Computed values

We ran DFT (LDA) on BNb2P (P63/mmc, hexagonal) and found that its average volume per atom is 13.6 A^3/atom.